DFT results

[r2SCAN+rVV10] stannite-type Cu2ZnSnSe4, copper-site chromium, 1/8 substitution (remark: doubtful: it includes the strain energy of another functional's geometry): substitution energy = 0.27 eV
[r2SCAN] monoclinic K3BAs2 in C2/c, (110) surface plane, 12.6 Å thick: theoretical smallest direct gap = 1.802 eV
[PBEsol] tetragonal Ag2ZnGeTe4 in I-42m, tellurium-site iodine, 1/16 substitution: substitution energy = -0.12 eV
[HSE12s] orthorhombic Ta3Pd in Cmmm, (100) surface plane, 3.4 Å thick (remark: doubtful: it includes the strain energy of another functional's geometry): E_surf = 2.71 J/m²
[MS1] orthorhombic Pt3Si: density of electronic states g(E) within roughly 0.4 eV on either side of the Fermi level = 0.328 states/eV per atom
[HSE06] orthorhombic Sc3Se in Cmcm: theoretical band gap = 0.00 eV
[HSE06] YRhH6 in R-3m, Ba substituting for Y, 1 in 4 (remark: doubtful: it includes the strain energy of another functional's geometry): substitution energy = 2.82 eV
[r2SCAN] rhombohedral Sc8CN3S3 in R-3m, neutral interstitial nitrogen, relative to the pure elements, supercell of 30 atoms: formation enthalpy = -3.19 eV
[LDA] InSe, (001) film, ~9 Å thick, outermost In replaced by Al: vacuum work function = 4.66 eV
[HSE06] H2MnAsO5 in C2/c, neutral As vacancy, 36-atom cell (remark: not the ground state; doubtful): theoretical maximum gap around the Fermi energy = 2.464 eV, theoretical highest occupied to lowest unoccupied eigenvalue gap = 2.464 eV, total spin magnetic moment of the cell = 11 μB, largest local magnetic moment (spin contribution) = 3.174 μB
[r2SCAN+rVV10] orthorhombic Ba2IrO3 in Immm: density of electronic states g(E) within roughly 0.2 eV on either side of the Fermi level = 0.265 states/eV per atom
[HSE06+D3(BJ)] monoclinic Sn4S3Se4Te in Pm, neutral tin vacancy (next to 4 S and 2 Se), supercell size: 24 atoms: theoretical maximum gap around the Fermi energy = 0.683 eV, theoretical highest occupied to lowest unoccupied eigenvalue gap = 0.683 eV
[HISS+SOC] cubic TaNbVW in F-43m, (110) surface plane, 6.7 Å thick: density of electronic states g(E) within roughly 0.2 eV on either side of the Fermi level = 0.801 states/eV per atom
[PET-OMAD-S (machine-learned potential)] monoclinic Cd3Zn3S2Te2Se2 in Pm: cell volume per atom = 25.8 A^3/atom
[r2SCAN] L12 VCo3, (311) surface plane, 4.2 Å thick (remark: doubtful: this method may have relaxed the cell to another structure than the given one): vacuum work function = 4.28 eV
[r2SCAN+D3(BJ)] monoclinic TaW2MoSe8 in Cm: formation energy from the elements = -0.72 eV atom⁻¹